According to rev-vdW-DF2//r2SCAN+rVV10, the etch step (*Ge)2SiCl2 + Cl2(g) → (*Ge)SiCl3 + *GeCl (Cl2 breaking the Si-Ge back bond; once the site has reacted with 1 Cl2; Ge in place of three of the site's Si neighbours) on (2×1) Si(100) with Cl on every dimer atom, one each (lateral cell area of 1.18 nm²) (remark: not checked against measurements; includes the strain of a crowded layer) has a binding energy of the reactant on the surface before reaction (negative if bound) of -0.20 eV and an energy change from the separated reactants to the product of -2.31 eV.
At the optB88-vdW//rev-vdW-DF2 level, the HCN adsorbate on the N/Ti-terminated TiN(100) facet (remark: the same calculation in rev-vdW-DF2 missed its lab check on binding energies) shows a harmonic Gibbs free energy of adsorption at 10 Pa and 200 °C of 0.47 eV, a harmonic Gibbs free energy of adsorption at 10 Pa and 300 °C of 0.72 eV and a harmonic Gibbs free energy of adsorption at 10 Pa and 400 °C of 0.96 eV.
At the HSE06 (partly with r2SCAN force constants) + T-matrix and Boltzmann transport level, a titanium-for-silicon substitution in 4H-SiC [P6₃mc] (1×10²⁰ cm⁻³ neutral defects on silicon k sites in 4H, averaged over crystal directions) (remark: the same calculation in r2SCAN missed its lab check; from a small supercell, whose images affect the defect strongly) shows a κL at 200 K of 440 W/(m K), a κL at 400 K of 180 W/(m K) and a κL at 600 K of 119 W/(m K).
At the r2SCAN+rVV10 level, wurtzite AlN co-doped with Mg (8.33% of cation sites) and Hf (8.33% of cation sites) ((0001) film, +3% epitaxial strain, one Al₄₀Mg₄Hf₄N₄₈ SQS supercell, single-domain state) (remark: not checked against measurements) shows an elastic stiffness constant C11 of 314 GPa, an elastic stiffness constant C12 of 108 GPa, an elastic stiffness constant C13 of 115 GPa, an elastic stiffness constant C33 of 214 GPa and an elastic stiffness constant C44 of 124 GPa.
According to HSE06 on r2SCAN+rVV10 geometries, Ti in place of Hf at the 180° domain wall on (100) in polar orthorhombic (Pca21) Hf0.5Zr0.5O2 (with the tetragonal pattern reversed and the polar layers in register, cations ordered in planes that alternate along c, charge 0, defect at (0, 0, 0) of the non-polar parent's cell, one defect per 51 Å² of wall, wall moving with oxygen crossing the cation plane) (remark: not checked against measurements) has an Eb of the pristine domain wall (same wall area) of 0.106 eV.
At the r2SCAN+rVV10//rev-vdW-DF2 level, the reaction Mo(PhMe)* + O* → Mo(cyclo[C(CH2)CHCHCHCHCH])* + OH* on Mo(110) (remark: this method puts whole depositions too far uphill) shows an energy change of the surface reaction, each species adsorbed on its own of 0.29 eV.
At the DD-PBE0 on r2SCAN geometries level, an Ru atom inserted into amorphous Si₃N₄ (-1 charge state, Fermi level at the middle of the gap, averaged over supercells using the most stable site in each) (remark: not checked against measurements; a learned potential made the glass; the guest binds to a flaw of the glass in some cells) shows a solution energy (atomic Ru reference) of -3.18 eV.
According to r2SCAN+rVV10, the removal of one surface atom as GeI(g) on germanium (111), monolayer hydrogen-terminated (one H per top Ge atom), after 4.8 H per nm² are replaced by iodine (lateral cell area of 1.25 nm²) (remark: not checked against measurements; an upper bound) has an energy of removal at the most favourable site found, using surface ligands where any are needed of 4.79 eV.
At the optB88-vdW//rev-vdW-DF2 level, the dissociation step *CCCC → *CCC + *C on the Al-terminated (110) facet of Al₃Ti (remark: not checked against measurements) shows an energy change of the surface reaction, each species adsorbed on its own of -0.69 eV.
At the transition-state theory on HSE06-D3(BJ)//r2SCAN+rVV10 level, the reaction C4H9S* + H2 → BuSH + H* at a full inhibitor layer of butanethiol (bound by BuSH + OH* → C4H9S* + H2O; 3.0 per nm²) on monoclinic ZrO₂(-111), hydroxylated (4.5 bridging OH per nm²) (at a gas pressure of 10 Pa, in a 1.33 nm² simulation cell) (remark: r2SCAN+rVV10 missed its lab check on layers' densities and losses; a higher saddle may lie on the way; the reference surface relaxed to a lower form; the surface rearranged as it relaxed) shows an Arrhenius activation energy at 250 °C, relative to the adsorbed state of 0.80 eV, a log10 of the first-order rate constant for reaction of the adsorbed species, in s⁻¹, at 250 °C of 4.6, a lg(k_rev/s⁻¹), T = 250 °C of 12.7 and a base-10 logarithm of the reactive sticking coefficient, 250 °C of -16.5.
At the transition-state theory with Eckart tunneling on PW6B95-D3(BJ)//ωB97X-D3(BJ) level, the gas-phase abstraction Ir(MeCp)(chd) + CH3 → Ir(cyclo[C(CH2)CHCHCHCH])(chd) + CH4 (chd: 1,3-cyclohexadiene) (remark: not checked against measurements) shows a log10 k_HPL at 100 °C (k in cm³/molecule/s) of -17.6, a log10 k_HPL at 200 °C (k in cm³/molecule/s) of -16.9, a log10 k_HPL at 300 °C (k in cm³/molecule/s) of -16.4 and a log10 k_HPL at 400 °C (k in cm³/molecule/s) of -15.9.
At the ωB97X-D3(BJ) level, gaseous Co(EtCp) (name: (ethylcyclopentadienyl)cobalt) shows a ZPE of 3.813 eV.